Calculated properties

With DFT (r2SCAN), we obtain for monoclinic Nb<sub>8</sub>C (P2<sub>1</sub>/m, #11) an average volume per atom of 16.8 Å³/atom. Calculations on rhombohedral Bi<sub>4</sub>OTe<sub>3</sub>IF<sub>3</sub> (R-3m, #166) with r2SCAN+rVV10 yield an average volume per atom of 26.7 Å³/atom. Calculations on orthorhombic LiSm<sub>2</sub>YTe<sub>5</sub> (Cmc2<sub>1</sub>, #36) with DFT (r2SCAN) yield a theoretical density of 6.45 g/cm3, an energy above the convex hull of competing phases of 104 meV/atom and an electronic DOS g(E<sub>F</sub>) of 0.03 per eV per atom. Calculations on ZnGa2Se4 (P21/m) with r2SCAN+rVV10 yield an average volume per atom of 23.3 Å³/atom.